First-principles data

crystal & system & functional & remark & Gibbs free energy change from the separated reactants to the product complex at 25 °C [kJ/mol] \\
\hline
the aqueous cleavage of the Si-N bond of Si(NHSiH3)3-NH2 (a cluster model of silicon nitride) by H3PO4 with H3O⁺ & 3 further explicit waters, etchant at 1 mol/L, its parts already together, associative path & PBE0-D3(BJ)/SMD//B3LYP-D4 & this method missed its lab check & -89.2 \\
the aqueous cleavage of the Si-Si bond of Si(SiH3)2(OH)-SiH3 (a cluster model of silicon) by OH⁻ & 4 further explicit waters, etchant at 1 mol/L, associative path & PBE0-D3(BJ)/SMD//B3LYP-D4 & this method missed its lab check & -81.8 \\
aqueous cleavage of the Si-F bond of Si(OH)3-F by water (helped by F⁻) & plus 3 explicit H2O, etchant conc. 1 M, proceeding associatively & r²SCAN-D4/SMD//B3LYP-D4 & this method missed its lab check & -2.9 \\
aqueous cleavage of the Si-O bond of Si-OH at a corner of the cube Si8O12, whose other corners bear H (a cluster model of SiO2) by water & in neat water with 3 additional explicit waters, associative route & LC-ωPBE-D3(BJ)/SMD//B3LYP-D4 & this method missed its lab check & 16.8 \\
the aqueous cleavage of the Ge-O bond of Ge(OH)3-OGe(OH)3 (a cluster model of GeO2) by acid hydrolysis with H3O⁺ & 4 further explicit waters, etchant at 1 mol/L, associative path & ωB97M-V/C-PCM//B3LYP-D4 & this method missed its lab check; probably too high, as the hydronium must stay beside the bond & 47.5 \\
attack of H$_3$PO$_4$ on Si(OH)$_3$-OZr(OH)$_3$ (a cluster representing zirconium silicate) that breaks the Si–O bond in water & plus 3 explicit H2O, etchant conc. 1 M, proceeding associatively & LC-ωPBE-D3(BJ)/SMD//B3LYP-D4 & this method missed its lab check; includes the metal's uptake of water; the metal may hold too few waters; forms with a further bridge, which can be much lower, were left out & -34.3 \\
aqueous Si-Si bond cleavage of SiHF-Si by water with H$_3$PO$_4$ assisting, ten-atom silicon cage capped with H, edge site, as on the (100) face (cluster model) & plus 3 explicit H2O, etchant conc. 1 M, proceeding associatively & LC-ωPBE-D3(BJ)/SMD//B3LYP-D4 & this method missed its lab check & -42.7 \\
reaction of H$_3$PO$_4$ with the scandium silicate model compound Sc(OH)$_2$(H$_2$O)-OSi(OH)$_3$ to break the Sc–O bond under aqueous conditions & 3 extra explicit H2O, [etchant] = 1 M, incoming ligand coordinates to the metal first & r²SCAN-D4/SMD//B3LYP-D4 & this method missed its lab check; includes the metal's uptake of water; the metal may hold too few waters; forms with a further bridge, which can be much lower, were left out & -91.6 \\